Computed values

amorphous In-Ga oxide (In:Ga = 1:5), O atom (bonded to 3 Ga; 2.82 Å from the defect) at an O vacancy (charge 0; the missing O was bonded to 3 Ga; nearest metals Ga at 1.5 Å, Ga at 1.8 Å, Ga at 2.4 Å, Ga at 2.9 Å and In at 3.6 Å) | r2SCAN (remark: not checked against measurements; a learned potential made the glass; with the core hole its sign may differ) | O 1s BE shift (initial state only) vs. mean O BE of the defect-free film: -0.07 eV | initial-state O 1s core-level binding energy shift relative to the same atom in the defect-free structure: -0.02 eV
ordered Hf0.5Zr0.5O2 (Pc, monoclinic), Y(Hf) center, polar orthorhombic phase, Hf and Zr in alternate (001) planes, charge 0, spin 1/2, about C1 symmetry, nucleus: Hf with 7 O at 2.09 to 2.21 Å, 2.13 Å from the atom with the most spin | DD-PBE0 on HSE06 geometries (remark: a lower, rearranged state exists; the defect's images may have set the spin's place; the isotropic part lacks core polarization) | isotropic hyperfine coupling constant of ¹⁷⁷Hf: -16.5 MHz | axial part (A∥ − A_iso)/2 of the ¹⁷⁷Hf hyperfine tensor: -0.53 MHz
CH3OH adsorbed on Ir(211) precovered with 1.6 (Cp) per nm², 1.82 nm² cell | rev-vdW-DF2 (remark: this method missed its lab check on clean surfaces) | adsorption energy, with more negative values meaning stronger binding: -0.80 eV
θ-aluminium oxide, (Si(Al)–Si(Al)) defect complex, charge -1, spin 1/2, on the Al site with 4 O at a mean 1.77 Å and the Al site with 6 O at a mean 1.93 Å, about Cs symmetry, nucleus: O with 3 Al at 1.77 to 1.82 Å, 3.25 Å from the atom with the most spin | HSE06 (remark: this charge is never the stable one) | ¹⁷O isotropic hyperfine coupling constant: -68.0 MHz | anisotropic ¹⁷O hyperfine coupling constant b (A∥ = a + 2b): -7.67 MHz | ¹⁷O nuclear quadrupole coupling e²Qq/h: 3.56 MHz | η_EFG: 0.37 | N↑ − N↓ in the atom's Voronoi cell: 0.056 electrons | net s-electron spin within the atom's projector augmented-wave sphere: 0.007 electrons
reaction of SiBr2I2 with HI to form SiBrI3 and HBr in the gas phase | transition-state theory with Eckart tunneling on PBE0-D3(BJ)//ωB97X-D3(BJ) (remark: the same calculation in ωB97M-V missed its lab check on rates) | log10 of the high-pressure-limit rate constant (cm³ molecule⁻¹ s⁻¹) at 100 °C: -34.7 | log10 of the high-pressure-limit rate constant (cm³ molecule⁻¹ s⁻¹) at 200 °C: -30.2 | log10 of the high-pressure-limit rate constant (cm³ molecule⁻¹ s⁻¹) at 300 °C: -27.3 | log10 of the high-pressure-limit rate constant (cm³ molecule⁻¹ s⁻¹) at 400 °C: -25.2
reactant complex of the gas-phase oxygen transfer Ir(hfac)(CO) + N2O → IrO(hfac)(CO) + N2, singlet; hfac: hexafluoroacetylacetonate | r2SCAN-D4//ωB97X-D3(BJ) (remark: not checked against measurements; strong spin-orbit coupling is left out) | relative enthalpy ΔH at 298 K (isolated reactants taken as zero): -153.7 kJ/mol
amorphous In-Ga-Zn oxide (In:Ga:Zn = 1:2:1), O atom (bonded to 3 Ga and 1 Zn at 1.94 to 2.06 Å), defect-free, quenched sample 8 | r2SCAN (remark: such values missed their lab check; a learned potential made the glass) | ¹⁷O quadrupolar coupling constant C_Q: 2.93 MHz | quadrupolar asymmetry: 0.35
hydroxylated (001) face of monoclinic-phase HfO2 with bridge-bonded OH at an areal density of 7.6 nm⁻², band of the Hf-O stretch of O bonded to Hf and Mo (mixed with the antisymmetric Hf-O stretch of OH bonded to two Hf; one mode per cell) at the reacting site after the step O-H* + MoO2Cl2 → O-MoO2Cl* + HCl, cell area 1.1 nm² | PBEsol (remark: not checked against measurements; the product may have lower forms; less sure, as it couples to atoms that were held; rough, from few k-points) | I_IR per cell (in-plane, x + y): 9.2 km/mol
gaseous GaOI, name: iodooxogallium | G0W0@ωB97X-D3(BJ)//ωB97X-D3(BJ) (remark: not checked against measurements) | IE of occupied level 2, numbered from the top with degenerate levels merged: 11.5 eV | IE of occupied level 3, numbered from the top with degenerate levels merged: 11.5 eV | IE of occupied level 4, numbered from the top with degenerate levels merged: 14.4 eV | IE of occupied level 5, numbered from the top with degenerate levels merged: 22.5 eV | IE of occupied level 6, numbered from the top with degenerate levels merged: 25.5 eV | IE of occupied level 7, numbered from the top with degenerate levels merged: 27.8 eV
non-crystalline Ga-Zn oxide of metal composition Ga:Zn = 1:2, Zn atom (neighbours O at 1.93, 2.06, 2.09 and 2.14 Å; nearest metal Zn at 2.76 Å; 2.09 Å from the defect) at an O vacancy holding one H (charge 0; as H on metal; the missing O was bonded to 2 Ga and 1 Zn; nearest metals Ga at 1.7 Å, Ga at 2.0 Å, Zn at 2.1 Å, Zn at 2.5 Å and Zn at 3.4 Å) | LAK on r2SCAN geometries (remark: a learned potential made the glass; this form is never the stable one in HSE06) | s-channel spin population in the atom's projector augmented-wave sphere: 0.022 electrons | p-orbital spin population in the atom's PAW sphere: 0.032 electrons | d spin density integrated over the atom's PAW sphere: 0.016 electrons
gaseous PMe2(OSiMe3), name: dimethyl(trimethylsiloxy)phosphine | G0W0@ωB97X-D3(BJ)//ωB97X-D3(BJ) | IE of occupied level 1, numbered from the top with degenerate levels merged: 8.5 eV | IE of occupied level 2, numbered from the top with degenerate levels merged: 10.3 eV | IE of occupied level 3, numbered from the top with degenerate levels merged: 10.8 eV | IE of occupied level 4, numbered from the top with degenerate levels merged: 11.4 eV | IE of occupied level 5, numbered from the top with degenerate levels merged: 12.7 eV | IE of occupied level 6, numbered from the top with degenerate levels merged: 12.9 eV
cubic Si (elemental silicon) (Fd-3m, cubic), S_Si at the extrinsic Frank partial, Burgers vector 1/3⟨111⟩, line along ⟨110⟩, fault plane (111), core structure: 5/7 ring, with every atom fourfold, one defect per 15.4 Å of line | r2SCAN (remark: this method missed its lab check) | E_b to the dislocation (E_b > 0 attractive), E_F at midgap, q_core = 0, q_bulk = +1: 1.52 eV | defect–dislocation binding energy for q = +1, positive for attraction: 1.49 eV | defect–dislocation binding energy for q = 0, positive for attraction: 1.71 eV
BaTiO3–BaSnO3 perovskite superlattice with (110) orientation, alternating 1 and 1 cation planes, zero stress | r2SCAN+rVV10 (remark: not checked against measurements) | formation energy relative to 0.5 perovskite BaTiO3 + 0.5 perovskite BaSnO3: -19.0 meV per formula unit
reaction ScCp2Cl* → ScCp2* + Cl* on Al/Sc-terminated Al3Sc(111) precovered with 6.9 Cl per nm², surface cell area 2.03 nm² | optB88-vdW//rev-vdW-DF2 (remark: the same calculation in rev-vdW-DF2 missed its lab check on clean surfaces' barriers; the barrier may be too high, as the path starts above the reactants' lowest state) | TS energy shift, covered minus clean surface, gas-referenced: 0.80 eV
non-crystalline Hf0.5Zr0.5O2 layer over a non-crystalline SiO2 underlayer, O atom (bonded to 1 Si at 1.65 Å and 2 Hf at 2.09 to 2.58 Å; 3.5 Å from the defect's centre; 0.9 Å into the amorphous SiO2 from the interface) at interstitial H (charge +1; 2.0 Å into the amorphous SiO2 from the interface) in a stack | PBEsol ΔSCF on HSE06 geometries (remark: atoms' shifts narrowly missed their lab check; one small model of the interface; not converged with the cell's size) | O 1s core-level shift relative to the same atom in the defect-free structure: 0.31 eV | initial-state term of ΔE_B(O 1s) relative to the same atom in the defect-free model: 0.31 eV
the reaction SiH4* + F* → SiH3* + HF* on Mo(321) precovered with 10.8 F per nm², 1.11 nm² cell | harmonic transition-state theory on optB88-vdW//rev-vdW-DF2 (remark: the same calculation in rev-vdW-DF2 missed its lab check on clean surfaces' barriers; the layer rearranges into a higher form than its reference, and a lower one may exist) | log10 of the reverse rate constant in s⁻¹ at 300 °C, per site at unit coverages: 3.9